First-principles data

1. In2AuPd (P-3m1, trigonal): DFT-r2SCAN elastic stiffness c13 75.26 GPa, elastic stiffness c33 180.2 GPa, elastic stiffness c44 33.70 GPa, Poisson's ratio (Hill) 0.426
2. Pb4Cd2Se5Te (P-3m1): DFT-r2SCAN elastic stiffness c13 40.77 GPa, elastic stiffness c33 81.74 GPa, elastic stiffness c44 31.41 GPa, Poisson's ratio (Hill) 0.300, longitudinal wave velocity of the polycrystalline aggregate 3.365 km/s, vt (polycrystal) 1.799 km/s
3. PbSr5Se6 (P-31m, trigonal): DFT-PBEsol elastic stiffness c13 26.26 GPa, elastic stiffness c33 95.65 GPa, elastic stiffness c44 30.55 GPa, Poisson's ratio (Hill) 0.263, longitudinal wave velocity of the polycrystalline aggregate 3.933 km/s, vt (polycrystal) 2.231 km/s
4. AgTiHf (I4mm, tetragonal): DFT-PBEsol elastic stiffness c13 109.2 GPa, elastic stiffness c33 157.2 GPa, elastic stiffness c44 77.02 GPa, Poisson's ratio (Hill) 0.315, longitudinal wave velocity of the polycrystalline aggregate 4.383 km/s, vt (polycrystal) 2.279 km/s
5. Al5Mn3 (P4/mmm, tetragonal): DFT-PBEsol elastic stiffness c13 113.4 GPa, elastic stiffness c33 210.0 GPa, elastic stiffness c44 137.4 GPa, maximum site-projected spin moment 1.393 μ_B, Poisson's ratio (Hill) 0.357
6. FeTiN (P4/nmm, tetragonal): DFT-HSE06 elastic stiffness c13 120.8 GPa, elastic stiffness c33 330.8 GPa, elastic stiffness c44 129.2 GPa, maximum site-projected spin moment 3.060 μ_B, Poisson's ratio (Hill) 0.240, longitudinal wave velocity of the polycrystalline aggregate 8.012 km/s
7. Zn4Co5Ta (P4/mmm, tetragonal), in the unit cell of TaPd5Zn4: DFT-PBEsol elastic stiffness c13 49.74 GPa, elastic stiffness c33 49.21 GPa, elastic stiffness c44 51.93 GPa, maximum site-projected spin moment 1.364 μ_B, Poisson's ratio (Hill) 0.310, longitudinal wave velocity of the polycrystalline aggregate 3.121 km/s
8. AlB6N7 (R3, rhombohedral): GFN1-xTB (tight binding) elastic stiffness c13 51.32 GPa, elastic stiffness c33 41.42 GPa, elastic stiffness c44 8.25 GPa, Poisson's ratio (Hill) 0.275
9. MoWN2 (P-6m2, hexagonal): DFT-r2SCAN elastic stiffness c13 254.4 GPa, elastic stiffness c33 687.6 GPa, elastic stiffness c44 110.8 GPa, Poisson's ratio (Hill) 0.307, longitudinal wave velocity of the polycrystalline aggregate 6.898 km/s, vt (polycrystal) 3.642 km/s
10. CuCo9WTa (R3m, rhombohedral): DFT-PBEsol elastic stiffness c13 153.3 GPa, elastic stiffness c33 457.2 GPa, elastic stiffness c44 96.50 GPa, maximum site-projected spin moment 1.292 μ_B, Poisson's ratio (Hill) 0.311, longitudinal wave velocity of the polycrystalline aggregate 5.844 km/s
11. InAlAgLiS4 (I-4, tetragonal): DFT-r2SCAN elastic stiffness c13 45.61 GPa, elastic stiffness c33 67.60 GPa, elastic stiffness c44 28.24 GPa, Poisson's ratio (Hill) 0.332, longitudinal wave velocity of the polycrystalline aggregate 4.664 km/s, vt (polycrystal) 2.340 km/s
12. Bi2CdS4 (R-3m, rhombohedral): DFT (LDA) elastic stiffness c13 44.30 GPa, elastic stiffness c33 73.49 GPa, elastic stiffness c44 39.24 GPa, Poisson's ratio (Hill) 0.282